Calculated properties

With DFT (LDA), we obtain for RbBr (No. 221) a theoretical band gap of 4.12 eV. As measured, RbBr (rocksalt, Fm-3m) has a band gap of 7.4 eV.
With DFT-r2SCAN, we obtain for WSi$_2$ (No. 191) an electronic density of states near the Fermi level (within about 0.2 eV) of 0.407 states/eV per atom and a mean Fermi speed of 8.626 10⁵ m/s.
Calculations on La2ScAlO6 (P4/mmm) (at 1.5 GPa) with DFT-PBE yield a relative change in volume ΔV/V$_0$ of -0.858 %.
Calculations on In$_3$P$_2$As (No. 156) with PET-OMAD-S (machine-learned potential) yield a formation energy from the elements of -0.20 eV/atom.
With PET-OMAD-S (machine-learned potential), we obtain for LiBi6Se8 (R-3) a Hill-averaged shear modulus G$_H$ of 12.95 GPa, a Hill Young's modulus E$_H$ of 34.77 GPa, an elastic stiffness constant C$_{11}$ of 54.44 GPa, an elastic stiffness constant C$_{12}$ of 22.18 GPa, an elastic stiffness constant C$_{13}$ of 27.88 GPa and an elastic stiffness constant C$_{33}$ of 69.46 GPa.
With r2SCAN+D3(BJ), we obtain for AlB3N4 (Imm2) an electron effective mass m* of 0.50 mₑ.
Calculations on Nb$_2$S$_3$Se (No. 6) with vdW-DF2 yield an electronic density of states near the Fermi level (within about 0.2 eV) of 0.913 states/eV per atom.
Calculations on hexagonal WC with DFT-PBEsol yield a min. optical phonon freq. at Γ (imag. as negative) of 595.2 cm^-1.